amorphous In-Ga-Zn oxide (In:Ga:Zn = 1:3:2), Ga atom (bonded to 4 O; 3.80 Å from the defect) at an O vacancy with one H 3.9 Å away (charge -1; as H on metal; the missing O was bonded to 1 Ga and 3 Zn; the metals nearest to the vacant site are Ga at 1.6 Å, Zn at 1.6 Å, Ga at 2.0 Å, Ga at 3.2 Å and Ga at 3.3 Å)
functional: HSE06 on r²SCAN geometries
remark: such values missed their lab check; a learned potential made the glass; it may ionize in a larger cell; metals trap two of the electrons, and in HSE06 such forms are almost never as stable as charge +1; the sign means little, as η is near 1
gallium-71 quadrupolar coupling C_Q: -17.5 MHz

amorphous In-Ga-Zn oxide (In:Ga:Zn = 2:3:1), Ga atom (with a share of the trapped electrons; neighbours O at 1.84, 1.88 and 1.89 Å; nearest metal In at 2.63 Å; 4.05 Å from the defect) at interstitial H (charge -1; as a hydroxyl; nearest metals Zn at 2.3 Å, Zn at 2.4 Å, Ga at 2.5 Å, Ga at 2.6 Å and Zn at 2.7 Å)
functional: HSE06 on r²SCAN geometries
remark: such values missed their lab check; a learned potential made the glass; metals trap two of the electrons, and in HSE06 such forms are almost never as stable as charge +1
gallium-71 quadrupolar coupling C_Q: -17.4 MHz
asymmetry parameter η of the electric field gradient tensor: 0.24

amorphous multicomponent oxide with In, Ga and Zn cations in a mole ratio of 1:1:2, Ga atom (bonded to 4 O at 1.82 to 1.90 Å), melt-quench model no. 7, without defects
functional: r²SCAN with semicore states
remark: such values missed their lab check; a learned potential made the glass; the sign means little, as η is near 1
gallium-71 quadrupolar coupling C_Q: -11.6 MHz

amorphous In-Ga oxide (In:Ga = 1:5), Ga atom (bonded to 4 O; 3.86 Å from the defect) at interstitial H (charge -1; as H on metal; nearest metals Ga at 1.5 Å, In at 2.5 Å, Ga at 2.8 Å, Ga at 2.9 Å and Ga at 3.2 Å)
functional: HSE06 on r²SCAN geometries
remark: such values missed their lab check; a learned potential made the glass; usually not the lowest form at this charge
gallium-71 quadrupolar coupling C_Q: -22.9 MHz

amorphous Ga2O3, Ga atom (bonded to 4 O; 2.46 Å from the defect) at an O vacancy holding two H (charge +2; as one H on metal and a hydroxyl; the missing O was bonded to 3 Ga; nearest metals Ga at 1.9 Å, Ga at 2.3 Å, Ga at 2.5 Å, Ga at 2.7 Å and Ga at 2.9 Å)
functional: r2SCAN meta-GGA
remark: such values missed their lab check; a learned potential made the glass
gallium-71 quadrupolar coupling C_Q: 25.5 MHz
asymmetry parameter η of the electric field gradient tensor: 0.84

a-Ga-Zn-O (cation ratio Ga:Zn = 5:1), Ga atom (bonded to 5 O; 4.00 Å from the defect) at interstitial H (charge +1; as a hydroxyl; nearest metals Ga at 2.4 Å, Zn at 2.6 Å, Ga at 2.6 Å, Zn at 3.1 Å and Ga at 3.1 Å)
functional: LAK on r²SCAN geometries
remark: such values missed their lab check; a learned potential made the glass; includes a lasting rearrangement of the glass
gallium-71 quadrupolar coupling C_Q: 13.9 MHz

amorphous multicomponent oxide with In, Ga and Zn cations in a mole ratio of 1:1:4, Ga atom (bonded to 4 O; 2.35 Å from the defect) at interstitial H (charge -1; as a hydroxyl; nearest metals Ga at 2.4 Å, Ga at 2.6 Å, Ga at 2.6 Å, Zn at 2.7 Å and Zn at 2.8 Å)
functional: r2SCAN meta-GGA
remark: such values missed their lab check; a learned potential made the glass; it may ionize in a larger cell; metals trap two of the electrons, and in HSE06 such forms are almost never as stable as charge +1; includes a lasting rearrangement of the glass
gallium-71 quadrupolar coupling C_Q: -8.6 MHz
asymmetry parameter η of the electric field gradient tensor: 0.16

a-Ga-Zn-O (cation ratio Ga:Zn = 1:1), Ga atom (with a share of the trapped electrons; neighbours O at 1.84, 1.89 and 1.94 Å; nearest metal Ga at 2.47 Å; 4.33 Å from the defect) at interstitial H (charge -1; as a hydroxyl; nearest metals Zn at 2.4 Å, Zn at 2.5 Å, Ga at 2.6 Å, Zn at 2.7 Å and Ga at 2.9 Å)
functional: LAK on r²SCAN geometries
remark: such values missed their lab check; a learned potential made the glass; metals trap two of the electrons
gallium-71 quadrupolar coupling C_Q: 25.4 MHz
asymmetry parameter η of the electric field gradient tensor: 0.64